Calculated properties

We ran LDA on beta-NaN3 and found that its calculated lowest direct bandgap is 4.296 eV.